Calculated properties

compound & system & method & remark & a-axis length [angstrom] & c lattice parameter [angstrom] \\
\hline
Al$_{0.75}$Sc$_{0.25}$N, layered hexagonal, buckling suppressed by constraint, Ga dopant on 8.33% of cation sites & epitaxial constraint: wurtzite-phase (0001), biaxial strain -3%, single quasirandom configuration, Al$_{32}$Sc$_{12}$Ga$_4$N$_{48}$ & GGA-PBEsol & not checked against measurements & 3.132 & 4.675 \\